Calculated properties

Within PBEsol, Ta2Mn [I4/mcm] is found to have a magnetization M of 0.1 μB per atom.
RuHfBr6 [P-31m] was studied in r2SCAN+D3(BJ) (remark: doubtful), where its electron effective mass equals 1.58 mₑ.
Within HSE06, silylpotassium (KSiH3) [P2_1/m] is found to have a calculated Eg of 2.8 eV.
KCa2InBr6 [R3] was studied in PET-MAD-S 1.6 (machine-learned potential), where its average volume per atom equals 35 Å³/atom.